formula	space group	system	functional	remark	result	expt.
ScNbGa2	Pmmm	-	SCAN	doubtful: it includes the strain energy of another functional's geometry	ΔEf -0.50 eV atom⁻¹	-
Ag2NaPS4	I-42m	uniaxial strain ∥ [001]: -1.2%	MACE-MPA-0 (machine-learned potential)	-	total energy per atom referenced to zero strain 0.143 meV/atom; uniaxial stress (+ tensile, − compressive) -0.172 GPa	-
HfSiO4	F-43m	on the lattice of TiSiO4	HSE06 hybrid DFT	-	computed minimum direct energy gap 7.566 eV	-
AuPt	P-6m2	uniaxial strain ∥ [0001]: -1%	PET-OMat-S (machine-learned potential)	-	total energy per atom referenced to zero strain 0.795 meV/atom; uniaxial stress (+ tensile, − compressive) -1.540 GPa	-
zirconium diselenide	-	sheet	DFT (PBE)	-	ionization potential (IP) 5.62 eV	-
CaCd2O4Zn	P3m1	-	DFT (PBEsol)	-	effective mass of electrons 0.18 m_0	-
calcite-type scandium borate	R-3c	(0001)-plane biaxial strain: +2.4%	DFT (PBE)	-	cell length a 4.906 angstrom; cell parameter along the c axis 15.08 angstrom; mass density 3.289 g/cm3; average nearest-neighbor distance 1.551 angstrom; shortest center-to-vertex distance in the B coordination polyhedron 1.396 angstrom; first-shell B bond distance (max.) 1.396 angstrom	unstrained ScBO3 (calcite type, R-3c): a = 4.759, c = 15.321 Å, density = 3.45 g/cm³
Cd2Sc2InGaO8	C2/m	-2% biaxial strain in the (010) plane	DFT (PBE)	-	directionally averaged hole effective mass (harmonic mean) 1.457 m_0; total energy per atom referenced to zero strain 8.156 meV/atom; avg. in-plane stress (+ = tension) -4.715 GPa	-